{"formula": "electron-induced dipolar dissociation of gaseous HfF2Cl into Cl⁻ and HfF2⁺", "xc": "PBE0-D3(BJ)//ωB97X-D3(BJ)", "remark": "not checked against measurements", "thermochemical threshold Eth(0 K) [eV]": 9.24}
{"formula": "zinc-blende SiGe", "case": "W atom occupying a Si lattice site (W_Si), ordered compound, not a random alloy, M_tot(q = 0) = 2 μB, M_tot(q = -1) = 1 μB", "xc": "HISS", "remark": "the same atoms are lower as another defect; the spin is unsure; such values missed their lab check", "PL band width W(0 K) for hole capture by the -1 state [eV]": 0.09}
{"formula": "gas-phase reaction HfHCl3 → HfCl3 + H", "xc": "a collision-limit estimate on PBE0-D3(BJ)", "remark": "not checked against measurements", "common logarithm of an upper bound on the high-pressure-limit rate constant in s⁻¹ at 200 °C": -17.4, "common logarithm of an upper bound on the high-pressure-limit rate constant in s⁻¹ at 300 °C": -11.5, "common logarithm of an upper bound on the high-pressure-limit rate constant in s⁻¹ at 400 °C": -7.4}
{"formula": "wurtzite AlN doped with 33.3% Gd on the cation sites", "case": "(0001) growth plane, -1% biaxial strain, disorder represented by a single quasi-random Al32Gd16N48 supercell", "xc": "DFT-PBEsol", "remark": "the same calculation in r2SCAN+rVV10 missed its lab check", "piezoelectric coupling coefficient kt^2 [%]": 9.0}
{"formula": "Ni substitutional at the Se site of freestanding single-layer InSe", "xc": "r2SCAN+rVV10", "remark": "the same atoms are lower as another defect; a lower bound, as the guest's own compounds aren't counted; not checked against measurements", "E^f(q = 0) at the In-rich limit, Ni chemical potential set by bulk fcc Ni [eV]": 2.54, "E^f(q = 0) at the Se-rich limit, Ni chemical potential set by bulk fcc Ni [eV]": 3.74}
{"formula": "alpha-quartz silicon dioxide", "sg": "P3221", "case": "O interstitial complexed with a Ge atom occupying a Si lattice site (O_i–Ge_Si), charge +2, spin 1, about C1 symmetry, nucleus: O with 1 Si at 1.64 Å and 1 Ge at 1.72 Å, 2.61 Å from the atom with the most spin", "xc": "DFT-HSE06", "p-orbital spin population in the atom's PAW sphere [electrons]": 0.014}
{"formula": "clean Ru(0001) surface", "case": "reaction MoCp2H2 → C10H11Mo* + H* (by C-H scission; MoCp2H2 = bis(cyclopentadienyl)dihydridomolybdenum), lateral cell area: 1.01 nm²", "xc": "optB88-vdW//r2SCAN+rVV10", "remark": "r2SCAN+rVV10 missed its lab check on barriers; crowded by its periodic images; the adsorbed molecule has a nearly broken bond", "activation barrier relative to the adsorbed state [eV]": 0.95}
{"formula": "(32-51) twin plane in WC-type WC", "xc": "RPBE", "remark": "not checked against measurements; a lower structure may exist", "grain boundary formation energy [J/m²]": 3.864}
{"formula": "amorphous Al2O3 with 7.2 OH per nm²", "case": "bis(ethylbenzene)molybdenum adsorbed on a full inhibitor layer of (dimethylamino)trimethylsilane (bound by SiMe3(NMe2) + H* → SiC3H9* + C2H7N; 2.7 per nm²), less one molecule per cell,, 1.11 nm² cell", "xc": "optB88-vdW//r2SCAN+rVV10", "remark": "not checked against measurements; crowded by its periodic images; one patch of a glass that a learned potential made; the slab has a lower form", "molecular adsorption energy, E(surface + molecule) − E(surface) − E(molecule) [eV]": -1.29}
{"formula": "3C-carborundum", "case": "Fe atom occupying a C lattice site (Fe_C), defect charge +2, 2S = 2, off-center Fe (vacancy-interstitial-like geometry), n_def = 1×10²⁰ cm⁻³, phonon-carrier scattering not included", "xc": "HSE06 (partly with r2SCAN force constants) + T-matrix and Boltzmann transport", "remark": "the same calculation in r2SCAN missed its lab check on dopants that give free carriers; the defect's scattering is probably a little low; leaves out scattering by the defect's spin or reorientation; may not be converged in the phonon mesh; from a small supercell, whose images affect the defect strongly", "lattice thermal conductivity (T = 300 K, boundary mean free path Λb = 20 nm) [W/(m K)]": 27.7, "lattice thermal conductivity (T = 300 K, boundary mean free path Λb = 100 nm) [W/(m K)]": 54.4, "lattice thermal conductivity (T = 300 K, boundary mean free path Λb = 1000 nm) [W/(m K)]": 84.4}
{"formula": "gallium(III) arsenide (GaAs)", "sg": "F-43m", "case": "(111) intrinsic stacking fault, ε∥ = −2% (biaxial, in-plane, tension positive), repeat distance 46 Å", "xc": "HSE06 on r2SCAN geometries", "remark": "not checked against measurements", "calculated Eg without the fault [eV]": 1.505}
{"formula": "lone S adatom on free-standing Cairo-pentagonal monolayer PdS2", "xc": "r2SCAN+rVV10", "remark": "not checked against measurements", "binding energy of the free neutral atom to the sheet (positive if bound) [eV]": 2.33}
{"formula": "atomic Br adsorbed on TiN(111), with a full layer of NH in the places of the next N", "case": "coverage 1.08 per nm²", "xc": "r2SCAN+rVV10", "remark": "an idealized termination", "shortest N-H···Br hydrogen bond length, from surface H to acceptor Br [Å]": 2.32}
{"formula": "amorphous In-Zn oxide (In:Zn = 1:3)", "case": "O atom (neighbours Zn at 1.95 Å (which has 4 O), Zn at 1.99 Å (4 O), Zn at 2.00 Å (4 O), Zn at 2.02 Å (4 O); 2.69 Å from the defect) at interstitial H (charge 0; as H on metal; nearest metals Zn at 1.7 Å, Zn at 2.1 Å, Zn at 2.5 Å, Zn at 2.8 Å and Zn at 3.1 Å)", "xc": "LAK on r2SCAN geometries", "remark": "a learned potential made the glass; the structure isn't a minimum in HSE06; this form is never the stable one in HSE06", "A_iso(¹⁷O) [MHz]": -26.0, "¹⁷O hyperfine principal value (smallest in magnitude) [MHz]": -11.6, "¹⁷O hyperfine tensor eigenvalue of second-largest magnitude [MHz]": -11.7, "¹⁷O hyperfine tensor eigenvalue of greatest magnitude [MHz]": -54.7}
{"formula": "neutral Ni atom interacting with a neutral Kr atom in vacuum", "case": "lowest electronic state found, relative to the separated-atom limit", "xc": "scalar-relativistic ωB97M-V", "remark": "not checked against measurements", "potential energy of interaction with the atoms 0.6 Å apart [eV]": 904.2, "potential energy of interaction with the atoms 0.7 Å apart [eV]": 529.4, "potential energy of interaction with the atoms 0.8 Å apart [eV]": 300.1, "potential energy of interaction with the atoms 0.9 Å apart [eV]": 174.2, "potential energy of interaction with the atoms 1 Å apart [eV]": 105.2, "potential energy of interaction with the atoms 1.1 Å apart [eV]": 65.41}
{"formula": "gaseous ZrCpBr", "case": "name: bromo(cyclopentadienyl)zirconium", "xc": "r2SCAN-D4//ωB97X-D3(BJ)", "remark": "not checked against measurements; a ground state's spin is unsure", "adiabatic electron affinity EA_ad [eV]": 0.96, "E(neutral) − E(anion) at the anion's equilibrium geometry [eV]": 0.99}
{"formula": "InGaZnO4 quenched into the amorphous state at 270 K ps⁻¹", "case": "H atom (neighbours Zn at 1.79 Å (which has 4 O), In at 2.06 Å (4 O); nearest O at 2.43 and 2.52 Å) with the most spin in its sphere at interstitial H (charge 0; as H on metal; nearest metals Zn at 1.8 Å, In at 2.1 Å, In at 2.7 Å, Ga at 3.2 Å and In at 3.5 Å)", "xc": "LAK on r2SCAN geometries", "remark": "a learned potential made the glass; the structure isn't a minimum in HSE06; this form is never the stable one in HSE06", "s-orbital spin population in the atom's PAW sphere [electrons]": 0.170}
{"formula": "neutral Ba atom interacting with a neutral Pb atom in vacuum", "case": "lowest state found, φ defined by V(r) = (Z_1Z_2e²/4πε_0r)φ(r)", "xc": "scalar-relativistic r2SCAN", "remark": "not checked against measurements", "screening function φ(0.9 Å)": 0.00832, "screening function φ(1 Å)": 0.00590, "screening function φ(1.1 Å)": 0.00423}
{"formula": "carbon (C)", "sg": "Fd-3m", "case": "O on a lattice site complexed with Ge on a lattice site (O_C–Ge_C), charge 0, atom: Ge with 1 O at 1.76 Å and 4 C at 1.78 to 2.27 Å, part of the defect", "xc": "r2SCAN ΔSCF", "remark": "such values missed their lab check", "Ge 2p core-level shift with respect to Ge_C in the 0 charge state [eV]": 0.36, "Ge 2p BE shift due to initial-state effects, relative to the Ge-on-C defect at q = 0 [eV]": 0.29, "Ge 2p XPS shift due to final-state effects (referenced to germanium substituting for carbon in the 0 charge state) [eV]": 0.07}
{"formula": "gas-phase reaction V(NiPr2)4 → V(NHiPr)(NiPr2)3 + propene", "xc": "transition-state theory on r2SCAN-D4//PBE0-D3(BJ)", "remark": "not checked against measurements", "log10 of the high-pressure-limit rate constant in s⁻¹ at 200 °C": -18.1, "log10 of the high-pressure-limit rate constant in s⁻¹ at 300 °C": -12.6, "log10 of the high-pressure-limit rate constant in s⁻¹ at 400 °C": -8.8}
{"formula": "gaseous Hf(MeCp)(NEtMe)3", "xc": "PBE0-D3(BJ)", "shortest Hf-C distance, centre to ligand [Å]": 2.528, "maximum centre–ligand Hf–C bond distance [Å]": 2.546, "shortest Hf-N distance, centre to ligand [Å]": 2.040, "maximum centre–ligand Hf–N bond distance [Å]": 2.055, "q_IAO of the central Hf [e]": 1.33, "Bader partial charge on the Hf centre [e]": 2.38}
{"formula": "non-crystalline In–Ga–Zn oxide with [In]:[Ga]:[Zn] = 2:1:1", "case": "Ga atom (neighbours O at 1.81, 1.82 and 1.91 Å; H at 1.57 Å; nearest metal Ga at 2.85 Å; 1.57 Å from the defect) at an O vacancy holding two H (charge 0; as two H on metals; the missing O was bonded to 1 In, 1 Ga and 2 Zn; nearest metals In at 1.9 Å, Ga at 2.0 Å, Zn at 2.1 Å, Zn at 2.2 Å and Zn at 3.6 Å)", "xc": "LAK ΔSCF on r2SCAN geometries", "remark": "not checked against measurements; a learned potential made the glass", "Ga 2p binding energy relative to the average for gallium in the defect-free film [eV]": -0.02}
{"formula": "the gas-phase dissociative electron attachment e⁻ + GaMe(nBu) → Ga(nBu) + CH3⁻", "xc": "r2SCAN-D4//ωB97X-D3(BJ)", "remark": "not checked against measurements", "thermochemical threshold Eth(0 K) [eV]": 1.63}
{"formula": "wurtzite aluminium nitride", "sg": "P63mc", "case": "Ir atom occupying an Al lattice site (Ir_Al), net charge +2 e", "xc": "DFT-r2SCAN", "d_Ir–N (3 nearest N) [Å]": 1.93, "stretching force constant between iridium and each of its 3 nearest nitrogen atoms [eV/Å²]": 15.5, "Ir–N distance (4th nearest N atom) [Å]": 2.04, "k_stretch(Ir–N) for the 4th nearest N [eV/Å²]": 9.1}